Simulation summary

At the rev-vdW-DF2 level, an ordered monolayer of the sulfonic acid C6H6O3S (R-SO3H → RSO3* + ½ H2, R = phenyl) on clean Cu(111) single-crystal surface (grafting density 4.55 molecules/nm², 2 per simulation cell) (remark: this kind of calculation missed its lab check; such tilts were far too large) shows a mean tilt of the tails from the surface normal of 2.5 degrees.
At the rev-vdW-DF2 level, an ordered monolayer of the thiol C8H18S (R-SH → RS* + H*, R = octyl, H* on a surface anion) on Al2O3(0001) (α phase, clean surface) (grafting density 3.41 molecules/nm², 2 per simulation cell) (remark: this kind of calculation missed its lab check; such tilts were far too large) shows a mean tilt of the tails from the surface normal of 53.5 degrees.
At the rev-vdW-DF2 level, an ordered monolayer of the thiol C8H18S (R-SH → RS* + H*, R = octyl, H* on a surface anion) on bare monoclinic HfO2(-111) (4.58 molecules per nm², 2 per cell) (remark: this kind of calculation missed its lab check; such tilts were far too large; protons moved, so the layer isn't quite the equation's product) shows a mean tilt of the tails from the surface normal of 40.5 degrees.
At the rev-vdW-DF2 level, an ordered monolayer of the alkene C10H20 (Si-H* + R-CH=CH2 → Si-CH2CH2R*, R = octyl) on Si(111), with one H on each top Si atom (3.91 molecules per nm², 2 per cell) (remark: this kind of calculation missed its lab check; such tilts were far too large) shows a mean tilt of the tails from the surface normal of 49 degrees.